## CNH6F [R3m, no. 160], +1.5% biaxial strain in the (0001) plane, other dimensions held
PBEsol+D3(BJ) results
strain-induced change in total energy: 0.871 meV/atom
avg. in-plane stress (+ = tension): 1.113 GPa